Compound, Method, Ta-H bond length within the adsorbate [Å]
TaHCp2(NH) adsorbed on N-terminated ε-TaN(10-11), rev-vdW-DF2, 2.09